Calculated properties

Q: What does r2SCAN give for Ag1 Na5 S3 (space group C2/c)?
A: The average Bader volume of Na is 9.8 Å^3, the average Bader volume of Ag is 26.7 Å^3 and the average Bader volume of S is 41.1 Å^3.

Task: estimate the r2SCAN result for Sr2CuAu3Sn4 (space group P-4m2).
Answer: density of states at the Fermi level 0.35 per eV per atom

Q: What does r2SCAN give for Cu1 F6 Sr1 (space group P-1)?
A: The maximum integrated spin magnetization within an atomic sphere is 0.55 μB.

Task: estimate the r2SCAN result for Gd5O4(TeO3)2Cl3 (space group C2/m).
Answer: hole effective mass along b 0.81 m0

Q: What does r2SCAN give for As4 Ni3 Zr3 (space group I-43d)?
A: The zz component of the Zr electric-field-gradient tensor in its principal axis system is 5.64 ×10²¹ V/m², the Zr quadrupolar asymmetry parameter ηQ is 0.00, the magnitude of e²qQ/h at the Zr site is 24.0 MHz, the highest ν_NQR(Zr) is 7.20 MHz, the zz component of the Ni electric-field-gradient tensor in its principal axis system is 0.92 ×10²¹ V/m² and the Ni quadrupolar asymmetry parameter ηQ is 0.00.

Task: estimate the r2SCAN+rVV10 result for Ag2 Al1 Se4 Zn1 (space group I-4).
Answer: magnitude of e²qQ/h at the Al site 0.422 MHz, highest ν_NQR(Al) 0.127 MHz, zz component of the Se electric-field-gradient tensor in its principal axis system 4.92 ×10²¹ V/m² and Se quadrupolar asymmetry parameter ηQ 0.64

Q: What does r2SCAN+U give for Cs3SrPu2Cl9 (space group P-3m1)?
A: The zz component of the Sr electric-field-gradient tensor in its principal axis system is -0.33 ×10²¹ V/m², the Sr quadrupolar asymmetry parameter ηQ is 0.00, the magnitude of e²qQ/h at the Sr site is 2.40 MHz and the highest ν_NQR(Sr) is 0.400 MHz.

Task: estimate the r2SCAN result for Ag1 Ba2 Pd4 Sn3 (space group P-4m2).
Answer: ρ_calc 8.00 g/cm3